Formula; System; Theory; Remark; Result
bare CoSi2(111), ending in a Si-Co-Si trilayer; "reaction [C6H5N]H* + MoO2Cl2 → [C6H5N]MoOCl2(OH)* at a full inhibitor layer of aniline (bound by aniline → C6H6N* + H*; 3.6 per nm²), 1.10 nm² cell"; r²SCAN+rVV10; an unconfirmed saddle; "Bader charge of the reacting N atom at the transition state -1.60 e; Bader charge of the reacting H atom at the transition state 0.53 e; Bader charge of the reacting Mo atom at the transition state 1.96 e; Bader charge of the reacting O atom at the transition state -1.43 e"
OH/H-terminated Si0.5Ge0.5(100) (Si-OH and Ge-H on every dimer, alternating from side to side along the row); reaction Ge-H* + Ru(tmm)(CO)3 → Ge-Ru(CO)3(tmm·H)* (Ru(tmm)(CO)3 = tricarbonyl(trimethylenemethane)ruthenium), 1.22 nm² cell; rev-vdW-DF2//r²SCAN+rVV10; "not checked against measurements; one random arrangement of the alloy"; reaction energy (from the separated reactants to the adsorbed products) -0.90 eV
bare W(110); "dimethylbis(methylcyclopentadienyl)hafnium adsorbed on a full inhibitor layer of aniline (bound by aniline → C6H6N* + ½ H2; 2.7 per nm²), 1.48 nm² cell"; transition-state theory on r²SCAN+rVV10; "not checked against measurements; with estimated vibrations"; "Arrhenius activation energy of molecular desorption (250 °C) 0.77 eV; log10 of the prefactor of molecular desorption in s⁻¹ (250 °C) 18.4; log10 of the rate constant of molecular desorption in s⁻¹ (150 °C) 9.2; log10 of the rate constant of molecular desorption in s⁻¹ (250 °C) 11.0; log10 of the rate constant of molecular desorption in s⁻¹ (350 °C) 12.1"
amorphous SiO2 with 4.1 OH per nm²; "reaction [C6H5O]* + MoO2Cl2 → Cl* + [C6H5O]MoO2Cl at a full inhibitor layer of phenol (bound by phenol + OH* → C6H5O* + H2O; 4.1 per nm²), less one molecule per cell,, 1.45 nm² cell, gas at 10 Pa"; transition-state theory on ωB97M-V//r²SCAN+rVV10; "not checked against measurements; one patch of a glass that a learned potential made; the slab has a lower form; with estimated vibrations"; log10 of the rate constant of the reaction from the adsorbed state in s⁻¹ (400 °C) -1.5
bare WC(0001), ending in W; "reaction RuCp2 → C10H9Ru* + H* (by C-H scission; RuCp2 = bis(cyclopentadienyl)ruthenium), 0.88 nm² cell"; rev-vdW-DF2//r²SCAN+rVV10; "r2SCAN+rVV10 missed its lab check on barriers; the saddle may be that of another motion"; transition-state energy (relative to the separated reactants) -1.70 eV
clean Pt(111); "tricarbonyl(trimethylenemethane)ruthenium adsorbed on a full inhibitor layer of pyridine (bound by pyridine → C5H4N* + ½ H2; 4.2 per nm²), less one molecule per cell,, 1.67 nm² cell, gas at 10 Pa"; transition-state theory on optB88-vdW//r²SCAN+rVV10; "not checked against measurements; it binds more strongly between the inhibitors; with estimated vibrations"; log10 of the equilibrium fractional coverage by the intact molecule, ignoring reactions (250 °C) -7.5
clean Ru(0001); "reaction Ru(EtCp)2 → C14H17Ru* + H* (by C-H scission; Ru(EtCp)2 = bis(ethylcyclopentadienyl)ruthenium) at a full inhibitor layer of (diethylamino)trimethylsilane (bound by SiMe3(NEt2) → SiC7H18N* + ½ H2; 1.9 per nm²), 1.57 nm² cell, gas at 10 Pa"; transition-state theory on rev-vdW-DF2//r²SCAN+rVV10; "not checked against measurements; assumes that the H is carried off; the inhibitors move aside, over an unknown barrier; with estimated vibrations"; "log10 of the net rate per site in s⁻¹, ignoring competing reactions (150 °C) -6.8; log10 of the net rate per site in s⁻¹, ignoring competing reactions (250 °C) -5.8; log10 of the net rate per site in s⁻¹, ignoring competing reactions (350 °C) -5.1"
NH2/NH-terminated amorphous Si3N4 (4.3 NH2/nm², 4.3 NH/nm²); "(cyclopentadienyl)tris(dimethylamido)hafnium adsorbed on a full inhibitor layer of octylphosphonic acid (bound by OctPO3H2 + NH2* → PC8H18O3* + NH3; 4.3 per nm²), 1.16 nm² cell"; transition-state theory on optB88-vdW//r²SCAN+rVV10; "not checked against measurements; one patch of a glass that a learned potential made; the slab has a lower form; with estimated vibrations"; "log10 of the rate constant of molecular desorption in s⁻¹ (150 °C) 9.9; log10 of the rate constant of molecular desorption in s⁻¹ (250 °C) 11.6; log10 of the rate constant of molecular desorption in s⁻¹ (350 °C) 12.8"